K2NiF4-type K2CoF4 (I4/mmm): calculated and measured properties

Lattice constant c: calculated: r2SCAN 12.98 Å; PBEsol 12.9 Å | expt.: 13.087 Å (K2NiF4 type)